| Formula | Symmetry | Case | Functional | Remark | Result | measured |
|---|---|---|---|---|---|---|
| Nb18N19 | Pmm2 | - | r2SCAN | - | E_f -1.30 eV atom⁻¹ | - |
| Ba4O7 | I4/mmm, #139 | - | r2SCAN | - | r2SCAN electronic dielectric constant 3.51 | - |
| Zr(CO3)(OH)2 | P21 | scheme: MBD-FI, parts: layers | HSE06+MBD-FI (on r2SCAN+rVV10's structures) | - | HSE06 exfoliation energy per unit area with many-body dispersion (MBD-FI) 87.8 meV Å⁻² | - |
| FeNi19O20 | P-1, #2 | - | r2SCAN+U | - | bulk modulus B 211 GPa | - |
| RuRhGaCsO6 | C2221, #20 | - | r2SCAN+rVV10 | - | maximum on-site magnetic moment 1.58 Bohr magnetons; Js 0.00 T; energy by which FM order is favored over the best competing order -5 meV per magnetic atom | - |
| Ga2O3 | P-3m1, #164 | - | G₀W₀@r2SCAN | - | calculated G₀W₀ gap 3.11 eV | Ga2O3 (β, monoclinic): band gap = 4.8 eV (approximate) |
| K6Si2H5S4F | P21 | - | an optimally tuned hybrid | - | calculated Eg 6.23 eV | - |
| Mg5Bi2Te2 | I-42d | (103) surface | r2SCAN+rVV10 | perhaps lowered by a distortion | surface energy γ 0.56 J m-2 | - |